DFT results

1. decomposition of chemisorbed or physisorbed CH2CHCH to surface-bound CHCHCH and H on Co/Si-terminated CoSi2(110): optB88-vdW//rev-vdW-DF2 (remark: not checked against measurements) reaction energy E_rxn, non-interacting separate adsorbates -0.32 eV
2. 4H-SiC (0001) surface with the remaining sites H-covered, reaction SiHCl(g) → SiHCl* (addition to dangling bonds; one Si atom bonds to the bare site) at a bare Si atom, with an H-terminated Si neighbour, 0.98 nm² supercell: HSE06-D3(BJ)//r2SCAN+rVV10 (remark: not checked against measurements) energy of the product relative to the separated reactants -2.52 eV
3. decomposition of chemisorbed or physisorbed CHOH to surface-bound HCO and H on Ni/Si-terminated NiSi(111): optB88-vdW//rev-vdW-DF2 (remark: not checked against measurements) reaction energy E_rxn, non-interacting separate adsorbates -1.26 eV
4. C2H6(a) → 2 CH3(a) over Cu(111): optB88-vdW//rev-vdW-DF2 (remark: not checked against measurements) reaction energy E_rxn, non-interacting separate adsorbates 1.27 eV
5. a-Si3N4 with 4.3 NH2/nm² and 4.3 NH/nm², reaction [C6H5S]* + MoCl5 → Cl* + [C6H5S]MoCl4 at a full inhibitor layer of benzenethiol (bound by PhSH + NH2* → C6H5S* + NH3; 3.4 per nm²), less one molecule per cell,, surface cell area 1.16 nm²: optB88-vdW//r2SCAN+rVV10 (remark: not checked against measurements; its edge-sharing tetrahedra may be unusually reactive; one patch of a glass that a learned potential made; the slab has a lower form) ΔE_r for non-interacting reactants going to non-interacting products 0.07 eV
6. dissociation of adsorbed Mo(NH2)(CO)4 into adsorbed Mo(NH)(CO)4 and H on Mo/N-terminated β-Mo2N(001): RPBE//rev-vdW-DF2 (remark: this method puts whole depositions too far uphill) reaction energy E_rxn, non-interacting separate adsorbates 0.18 eV
7. decomposition of chemisorbed or physisorbed AlHI2 to surface-bound AlHI and I on Al/Co-terminated CoAl(110): r2SCAN+rVV10//rev-vdW-DF2 (remark: this method puts whole depositions too far uphill; an adsorbate has partly split; the slab's lower magnetic state isn't used) reaction energy E_rxn, non-interacting separate adsorbates -0.56 eV
8. reaction Ir(cyclo[CCH2CH2CHCHCH2CH2CH])(EtCp)* → Ir(EtCp)* + cyclo[CCH2CH2CHCHCH2CH2CH]* on Ir(211): rev-vdW-DF2 (remark: this method puts whole depositions too far uphill) reaction energy E_rxn, non-interacting separate adsorbates -0.47 eV